GGA-PBE run on B20 RuSi, (001) facet, 16.6 Å thick film finished: surface energy σ = 2.10 J m⁻²
GGA-PBE run on CoAgAs₄ (space group P2₁/c, monoclinic), (010) facet, 12.0 Å thick film finished: surface energy σ = 0.48 J m⁻²